Relaxed structures from a DFT study of C on Si's site next to Sc on Si's site in SiC (P63mc); 4H polytype, on the hexagonal site of Si and the quasi-cubic site of Si

They can include metastable forms, forms that only their symmetry keeps from distorting, and reference structures, such as a clean host or a free molecule. Many lattices were held, and may come from another functional. Learned potentials proposed many of the starting structures, and made any amorphous part.

A supercell with the defect (81 C, 1 Sc and 78 Si atoms, net moment 1 μB), relaxed in HSE06:
160
Lattice="-6.1558 10.6622 0 7.6948 -2.6655 -10.0772 -12.3116 -5.3311 0" pbc="T T T"
Si -0.035 -5.326 -10.074
Si -1.537 -2.666 -10.075
Si 7.686 -2.657 -10.073
Si 4.631 -2.631 -10.075
Si -3.088 -0.035 -10.074
Si 4.622 2.648 -10.073
Si 1.582 2.663 -10.073
Si 0.029 5.345 -10.07
C -6.158 -5.332 -8.183
C -3.081 -5.329 -8.185
C -7.694 -2.672 -8.18
C -4.616 -2.67 -8.184
C -1.535 -2.664 -8.186
C 1.536 -2.67 -8.195
C 4.616 -2.665 -8.19
C -9.231 0 -8.188
C -6.154 -0.007 -8.181
C -3.081 -0.007 -8.18
C -0.003 0.001 -8.194
C 3.073 -0.002 -8.191
C -10.776 2.669 -8.181
C -7.699 2.669 -8.181
C -1.551 2.676 -8.229
C 1.545 2.665 -8.187
C -6.163 5.33 -8.18
C -3.075 5.312 -8.231
C 0.006 5.334 -8.187
C -4.615 2.665 -8.099
Si -4.619 -6.216 -7.551
Si -6.153 -3.558 -7.55
Si -3.076 -3.553 -7.564
Si -0.003 -3.559 -7.558
Si -7.692 -0.89 -7.557
Si -1.543 -0.889 -7.558
Si 1.534 -0.892 -7.564
Si 4.61 -0.89 -7.562
Si -9.232 1.778 -7.558
Si -6.146 1.781 -7.558
Si -3.095 1.779 -7.558
Si -0.003 1.78 -7.573
Si 3.079 1.772 -7.554
Si -4.625 4.424 -7.559
Si -1.539 4.442 -7.573
Si 1.544 4.442 -7.557
Si -3.082 7.099 -7.578
Si 0 7.11 -7.556
Si -4.62 -0.899 -7.544
Si -7.705 4.443 -7.545
C -7.715 -6.232 -5.673
C -9.236 -3.559 -5.661
C -3.067 -3.548 -5.672
C -10.774 -0.889 -5.662
C -7.698 -0.893 -5.664
C -1.54 -0.888 -5.663
C 1.527 -0.894 -5.672
C -12.315 1.776 -5.664
C -9.238 1.776 -5.664
C -3.07 1.767 -5.655
C -0.004 1.78 -5.674
C -4.624 4.45 -5.657
C -1.545 4.439 -5.673
C -6.157 7.107 -5.663
C -3.087 7.094 -5.683
C -6.153 -3.566 -5.646
C -4.618 -0.916 -5.629
C -6.173 1.766 -5.647
C -10.781 4.45 -5.647
C -7.719 4.454 -5.629
Si -4.622 2.661 -5.053
Si -1.552 7.984 -5.052
Si -6.176 -5.343 -5.034
Si -7.694 -2.666 -5.043
Si -4.598 -2.709 -5.015
Si -1.528 -2.659 -5.044
Si -9.233 0 -5.042
Si -6.159 -0.011 -5.031
Si -3.077 -0.004 -5.039
Si -0.004 0.003 -5.046
Si 3.063 -0.007 -5.047
Si -10.771 2.665 -5.045
Si -7.704 2.667 -5.032
Si -1.541 2.663 -5.041
Si 1.539 2.666 -5.041
Si -6.159 5.333 -5.039
Si -3.085 5.325 -5.043
Si -0.003 5.33 -5.042
Si -9.261 5.368 -5.016
Si -4.617 7.992 -5.047
C -9.278 -5.345 -3.167
C -7.687 -2.665 -3.163
C -12.31 0.001 -3.15
C -9.23 0.001 -3.154
C -3.08 -0.002 -3.151
C -0.007 0.007 -3.155
C -13.882 2.628 -3.171
C -10.765 2.67 -3.165
C -4.625 2.656 -3.154
C -1.538 2.667 -3.15
C -12.531 5.202 -3.179
C -6.156 5.33 -3.151
C -3.084 5.316 -3.154
C -4.613 7.991 -3.153
C -4.528 -2.828 -3.083
C -10.768 -2.664 -3.149
C -6.141 -0.039 -3.142
C -7.718 2.696 -3.142
C -9.326 5.487 -3.083
C -7.664 8.013 -3.15
Si -10.788 -4.439 -2.514
Si -7.775 -4.421 -2.518
Si -12.307 -1.774 -2.517
Si -9.226 -1.77 -2.515
Si -6.131 -1.841 -2.501
Si -3.024 -1.756 -2.507
Si -13.86 0.868 -2.514
Si -10.764 0.89 -2.516
Si -7.696 0.887 -2.518
Si -4.619 0.882 -2.52
Si -1.537 0.895 -2.518
Si -15.39 3.548 -2.52
Si -12.331 3.469 -2.52
Si -3.084 3.544 -2.521
Si -9.273 3.605 -2.501
Si -6.158 3.554 -2.52
Si -4.608 6.217 -2.518
Si -7.647 6.254 -2.507
Si -6.134 8.899 -2.52
C -10.258 6.514 -2.39
C -10.381 6.443 -0.986
C -12.311 3.359 -0.687
C -14.015 6.312 -0.685
C -10.804 -4.442 -0.619
C -12.31 -1.774 -0.622
C -9.243 -1.752 -0.62
C -6.16 -1.785 -0.619
C -13.864 0.856 -0.619
C -10.754 0.865 -0.621
C -7.692 0.889 -0.626
C -4.619 0.886 -0.624
C -1.536 0.906 -0.623
C -3.083 3.542 -0.623
C -15.382 3.554 -0.622
C -9.239 3.552 -0.619
C -6.153 3.555 -0.624
C -7.615 6.234 -0.622
C -4.592 6.219 -0.623
C -9.182 8.943 -0.623
C -6.139 8.895 -0.623
Sc -12.186 5.399 -0.202
Si -13.847 -2.658 0
Si -10.775 -2.666 -0.002
Si -12.31 -0.002 -0.001
Si -6.16 0.001 -0.005
Si -13.849 2.636 -0.003
Si -16.915 2.667 -0.001
Si -7.692 2.662 -0.004
Si -4.62 2.659 -0.003
Si -15.411 5.342 -0.002
Si -9.142 5.33 -0.046
Si -10.727 8.073 -0.047
